First-principles data

1. cubic K₂Sn₂O₃ [I2₁3], carriers: holes: PBEsol, with the gap widened to HSE06's electronic permittivity with the gap widened to HSE06's 4.6, static permittivity with the gap widened to HSE06's 9.8
2. orthorhombic InTe [Pnnm], carriers: holes: PBEsol, with the gap widened to HSE06's electronic permittivity with the gap widened to HSE06's 14.3, static permittivity with the gap widened to HSE06's 21.9
3. anatase TiO₂ [I4₁/amd]: PBEsol, with the gap widened to HSE06's electronic permittivity with the gap widened to HSE06's 5.4, static permittivity with the gap widened to HSE06's 52.6
4. tetragonal MgBe₃Se₄ [P4̄m2], carriers: holes: PBEsol, with the gap widened to HSE06's electronic permittivity with the gap widened to HSE06's 5.2, static permittivity with the gap widened to HSE06's 7.7
5. tetragonal CuBTe₂ [I4̄2d], carriers: holes: PBEsol, with the gap widened to HSE06's electronic permittivity with the gap widened to HSE06's 10.6, static permittivity with the gap widened to HSE06's 10.9
6. 2H-GaS: PBEsol, with the gap widened to HSE06's electronic permittivity with the gap widened to HSE06's 5.9, static permittivity with the gap widened to HSE06's 8.1
7. rosiaite-type CaSb₂O₆, carriers: electrons: PBEsol, with the gap widened to HSE06's electronic permittivity with the gap widened to HSE06's 3.1, static permittivity with the gap widened to HSE06's 8.9
8. wurtzite BAs, carriers: holes: PBEsol, with the gap widened to HSE06's electronic permittivity with the gap widened to HSE06's 8.9, static permittivity with the gap widened to HSE06's 9.0